Task: estimate the DFT-r2SCAN result for a (331) slab of CaTeF6 (Fm-3m).
Answer: surface energy σ 0.23 J/m2

Task: estimate the r2SCAN+rVV10 result for Rh2PtBi2Sb (P63/mmc).
Answer: density 12.55 g/cc, formation energy ΔEcp relative to the most competing phases 38 meV atom⁻¹, cohesive energy 4.58 eV/atom and density of states at the Fermi energy 0.51 per eV per atom

Task: estimate the r2SCAN+U result for VBO4 (P-43n).
Answer: calculated smallest valence-to-conduction band separation at the same k-point 3.32 eV

Q: What does band alignment (HSE06, as a correction to r2SCAN) give for a (11-20) slab of LiNbO3-type magnesium metastannate (against: InP)?
A: The HSE06 CBO vs. InP is -0.69 eV, the valence-band discontinuity ΔEv seen by holes from InP (HSE06 hybrid functional) is 3.48 eV and the lowest carrier injection barrier from InP calculated with the HSE06 hybrid functional is -0.69 eV.

Task: estimate the DFT-r2SCAN result for Ti8SnGe7Sb4Te4 (Cmm2).
Answer: net magnetic moment μ 0.00 μ_B/atom

Q: What does DFT-PBEsol give for Y2ScSi2 (P4/mbm)?
A: The density is 4.30 g/cc, the formation energy ΔEcp relative to the most competing phases is -9 meV atom⁻¹ and the density of states at the Fermi energy is 0.82 per eV per atom.

Task: estimate the DFT-r2SCAN result for Cu2Ga3Al3TeS9 (P1).
Answer: formation enthalpy -0.88 eV/atom

Q: What does r2SCAN+rVV10 give for Sc2Mg2Ag (I4/mmm)?
A: The elongation of the equilibrium crystal habit is 1, the equilibrium morphology flatness is 1.24, the largest {hkl} Wulff area fraction is 33 %, the area-averaged γ of the equilibrium crystal shape (ECS) is 1.17 J/m2, the formation energy ΔEf for a 5 nm crystallite is 0.093 eV/atom and the Wadell sphericity of the Wulff polyhedron is 0.93.

Q: What does r2SCAN+rVV10 give for Y6Zr3N8F2 (P-1)?
A: The V/N is 14.4 A^3/atom.

Q: What does r2SCAN+U+rVV10 give for MnCrHfO7 (P-31c)?
A: The V/N is 12.2 A^3/atom.

Task: estimate the DFT-r2SCAN result for BIT (Bi4Ti3O12) (Cc).
Answer: formation enthalpy -2.29 eV/atom

Task: estimate the r2SCAN+rVV10 result for In8As6Te3 (Cm).
Answer: G-modulus 23 GPa and E 60 GPa

Task: estimate the r2SCAN+rVV10 result for a (211) slab of BaO3 (P-421m) (remark: may be polar).
Answer: surface energy σ 0.88 J/m2

Q: What does DFT-r2SCAN give for Li5Ni3N3 (P-62m)?
A: The net magnetic moment μ is 0.00 μ_B/atom.

Task: estimate the DFT-r2SCAN result for Fe4AlSi3 (P4/mmm).
Answer: net magnetic moment μ 0.00 μ_B/atom

Q: What does r2SCAN+rVV10 give for the (101) surface of B2AsP (I-42d) (remark: may be polar)?
A: The surface energy σ is 2.21 J/m2.

Task: estimate the DFT (LDA) result for Hf4TlGaPbN2 (Pmn21) (compare: mixture).
Answer: LDA equilibrium volume 16.85 A^3/atom and energy of formation ΔEf (DFT-LDA) -1.068 eV/atom

Q: What does the study of a defect (r2SCAN, along one configuration coordinate) give for Ni_{Cu} in LiCu2PS4 (Pmn21)?
A: The room-temperature linewidth of the acceptor emission band is 0.28 eV and the defect electron-phonon coupling strength (Huang-Rhys S) is 5.8.

Task: estimate the DFT-r2SCAN result for the (101) surface of AcAsS (C2/m).
Answer: surface energy σ 0.60 J/m2

Q: What does DD-RSH-CAM give for lithium aluminum disulfide (LiAlS2) (I-42d)?
A: The calculated difference between the lowest direct and fundamental band gaps (E_dir − Eg) in DD-RSH-CAM is 0.00 eV.

Task: estimate the DFT-r2SCAN result for Zn3Ga4Al3Ge3N13 (P63).
Answer: net magnetic moment μ 0.00 μ_B/atom

Task: estimate the DFT (LDA) result for a (0001) slab of Zr7W2Ge2C8 (P63/mmc).
Answer: surface energy σ 1.36 J/m2

Task: estimate the DFT-r2SCAN result for Cu31O16 (R-3m).
Answer: G-modulus 6 GPa and E 18 GPa

Task: estimate the DFT-HSE06 result for Pb2TiOF6 (P1).
Answer: calculated energy band gap 5.40 eV